First-principles data

compound	space group	system	theory	remark	isotropic hfcc a(³¹P) [MHz]	dipolar ³¹P hyperfine coupling T (A∥ = A_iso + 2T) [MHz]
ZB indium phosphide	-	complex of a C-on-P substitution and a P vacancy, charge +1, spin 1/2, about Cs symmetry, nucleus: P with 4 In at 2.54 to 2.59 Å, 2.54 Å from the atom with the most spin, mean of 2 alike	PBEsol on HSE06 geometries	this charge is never the stable one; the isotropic part lacks core polarization; in a test radical the isotropic part was over 25% off the all-electron value	17.8	8.14
zinc-blende GaP	F-43m	Si on Ga's site next to a vacancy of Ga, charge -1, spin 1/2, about C1 symmetry, nucleus: P with 4 Ga at 2.36 to 2.38 Å, 3.84 Å from the atom with the most spin, the higher in isotropic coupling's size of 2 such	HSE06 hybrid DFT	the isotropic part lacks core polarization	39.9	15.2
HfSiO4	I41/amd	P on Si's site next to a vacancy of O, charge 0, spin 1/2, about Cs symmetry, nucleus: P with 3 O at 1.61 to 1.64 Å, part of the defect, 3.06 Å from the atom with the most spin	PBEsol on HSE06 geometries	this charge is never the stable one; the isotropic part lacks core polarization; in a test radical the isotropic part was over 25% off the all-electron value	1108	27.4
diamond-cubic germanium	-	P–vacancy pair (E center), at the measured lattice, charge 0, spin 1/2, about Cs symmetry, nucleus: P with 3 Ge at 2.38 Å, part of the defect, 3.75 Å from the atom with the most spin	HSE06 hybrid DFT	probably depends on the cell's size; sensitive to the k-mesh; rough, as it's sensitive to the k-mesh; the isotropic part lacks core polarization	1.77	0.40
wurtzite gallium nitride	-	complex of a Mn-on-Ga substitution and a P-on-N substitution, charge +2, spin 1, about C3v symmetry, nucleus: P with 1 Mn at 2.16 Å and 3 Ga at 2.27 Å, part of the defect, 2.16 Å from the atom with the most spin	HSE06 hybrid DFT	the isotropic part lacks core polarization	-44.3	-24.6
3C-silicon carbide	F-43m, cubic	complex of a P-on-Si substitution and a H interstitial, 3C polytype, charge +1, spin 1/2, about C3v symmetry, nucleus: P with 1 H at 1.72 Å and 3 C at 1.77 Å, part of the defect and with the most spin	DD-PBE0 on HSE06 geometries	this charge is never the stable one; the isotropic part lacks core polarization	318	173
sinoite (disilicon dinitride oxide)	-	complex of a P-on-Si substitution and a P-on-Si substitution, charge -1, spin 1/2, about C1 symmetry, nucleus: P with 3 N at 1.53 to 1.69 Å and 1 O at 1.59 Å, part of the defect, 4.84 Å from the atom with the most spin	DD-PBE0 on HSE06 geometries	this charge is never the stable one; the isotropic part lacks core polarization	-0.27	0.24
zinc-blende SiGe	-	complex of a P-on-Ge substitution and a P-on-Si substitution, an ordered alloy, charge +1, spin 1/2, about C3v symmetry, nucleus: P with 3 Ge at 2.38 Å and 1 P at 2.68 Å, part of the defect and with the most spin	PBEsol on HSE06 geometries	the isotropic part lacks core polarization; in a test radical the isotropic part was over 25% off the all-electron value	988	73.0